Simulation summary

r2SCAN gives SrCaYRuO$_6$ in Pc a per-atom electron population of the occupied Y(4d) states of 1.3, an Y 4d-band center vs. VBM (occupied states) of -2.94 eV, a per-atom electron population of the occupied Ru(4d) states of 5.5, a Ru 4d-band center vs. VBM (occupied states) of -4.05 eV, a per-atom electron population of the occupied O(2p) states of 5.0 and an O 2p-band center vs. VBM (occupied states) of -2.41 eV.